When monoclinic NiPS(1 0 0) (P21/c) (film thickness 11.0 Å) is calculated with HISS, the density of states N(E) averaged over approximately E_F ± 0.2 eV is 0.434 states/eV per atom.
When a film with its surfaces parallel to the (10-10) planes of Pt3Sr2Zn6 (~13 Å thick, indexed on the ordered crystal's axes, outermost Pt replaced by Au) is calculated with r²SCAN, the density of states N(E) averaged over approximately E_F ± 0.2 eV is 0.398 states/eV per atom.
When the (11-20) surface of PtNi2Cu3 (P3m1) (7.8 Å film) is calculated with optPBE-vdW, the density of states N(E) averaged over approximately E_F ± 0.2 eV is 0.995 states/eV per atom, the spin polarisation in the vicinity of the Fermi level is -42.86 % and the maximum atom-resolved spin moment is 0.620 μB.
When tetragonal Pd6SiZn (I4/mmm) is calculated with HSE03, the density of states N(E) averaged over approximately E_F ± 0.2 eV is 0.359 states/eV per atom.
We ran BEEF-vdW on tetragonal C4NbTa2Ti(1 1 0) (P4mm) (film thickness 6.6 Å) (remark: doubtful) and found that its density of states N(E) averaged over approximately E_F ± 0.2 eV is 0.287 states/eV per atom.
We ran HISS on TaZn8 (I4/mmm) and found that its density of states N(E) averaged over approximately E_F ± 0.2 eV is 0.329 states/eV per atom.
When the (110) surface of PtNiAl2 (Fm-3m) (10.5 Å film) is calculated with vdW-DF-cx, the density of states N(E) averaged over approximately E_F ± 0.2 eV is 0.460 states/eV per atom.
We ran DFT-LDA on tetragonal SnTiV(0 0 1) (I4/mmm) (film thickness 14.3 Å) and found that its density of states N(E) averaged over approximately E_F ± 0.2 eV is 0.745 states/eV per atom.
We ran HSE on tetragonal NbTi8(1 1 0) (I4/mmm) (film thickness 6.1 Å) and found that its density of states N(E) averaged over approximately E_F ± 0.2 eV is 1.375 states/eV per atom.
When tetragonal BLaNNi(1 0 0) (P4/nmm) (film thickness 5.6 Å) is calculated with WC (remark: doubtful), the density of states N(E) averaged over approximately E_F ± 0.2 eV is 0.496 states/eV per atom.
We ran r²SCAN on tetragonal AlBaGeZn2(1 0 0) (I4mm) (film thickness 6.7 Å) and found that its density of states N(E) averaged over approximately E_F ± 0.2 eV is 0.392 states/eV per atom.
When a film with its surfaces parallel to the (110) planes of GaPdRhZn (thickness ≈ 8 Å) is calculated with SCAN+rVV10 (remark: doubtful), the density of states N(E) averaged over approximately E_F ± 0.2 eV is 0.360 states/eV per atom.
We ran r²SCAN on orthorhombic CoSn4(1 1 0) (Ccce) (film thickness 10.9 Å) (remark: doubtful) and found that its density of states N(E) averaged over approximately E_F ± 0.2 eV is 0.623 states/eV per atom.
We ran v2-sregTM on Sc2Ge (P4/nmm) and found that its density of states N(E) averaged over approximately E_F ± 0.2 eV is 0.715 states/eV per atom.
When cubic IrTi3(1 1 0) (Fm-3m) (film thickness 4.4 Å) is calculated with rev-vdW-DF2, the density of states N(E) averaged over approximately E_F ± 0.2 eV is 1.884 states/eV per atom.
When orthorhombic Co4FeIr(1 1 0) (Pmmm) (film thickness 6.2 Å) is calculated with r²SCAN (remark: not the ground state), the density of states N(E) averaged over approximately E_F ± 0.2 eV is 0.848 states/eV per atom, the spin polarisation in the vicinity of the Fermi level is -63.16 % and the maximum atom-resolved spin moment is 3.003 μB.
We ran r²SCAN on tetragonal MnSiSr(1 0 0) (P4/nmm) (film thickness 7.9 Å) and found that its density of states N(E) averaged over approximately E_F ± 0.2 eV is 0.584 states/eV per atom, its spin polarisation in the vicinity of the Fermi level is -5.77 % and its maximum atom-resolved spin moment is 2.937 μB.
When tetragonal Ag8Pt(0 0 1) (I4/mmm) (film thickness 6.0 Å) is calculated with HSE (remark: doubtful), the density of states N(E) averaged over approximately E_F ± 0.2 eV is 0.296 states/eV per atom.
We ran r2SCAN+SOC on monoclinic BaBiGePt2(1 0 0) (P21/m) (film thickness 4.8 Å) (remark: doubtful) and found that its density of states N(E) averaged over approximately E_F ± 0.2 eV is 0.610 states/eV per atom.
We ran HSEsol on the (111) surface of Sc2Rh6B (Fm-3m) (9.1 Å film) and found that its density of states N(E) averaged over approximately E_F ± 0.2 eV is 0.556 states/eV per atom.
When Y3CBi (P4/mbm) is calculated with r²SCAN, the density of states N(E) averaged over approximately E_F ± 0.2 eV is 0.609 states/eV per atom.
When tetragonal Ag3Pt (I4/mmm) is calculated with DFT-LDA, the density of states N(E) averaged over approximately E_F ± 0.2 eV is 0.303 states/eV per atom and the mean carrier speed at the Fermi energy is 8.941 10⁵ m/s.
We ran HSE on trigonal As2GaIn2Sb(10-10) (P-3m1) (film thickness 10.2 Å) (remark: doubtful) and found that its density of states N(E) averaged over approximately E_F ± 0.2 eV is 0.266 states/eV per atom.
We ran r²SCAN on MgTi2C (R-3m) and found that its density of states N(E) averaged over approximately E_F ± 0.2 eV is 0.521 states/eV per atom and its mean carrier speed at the Fermi energy is 2.913 10⁵ m/s.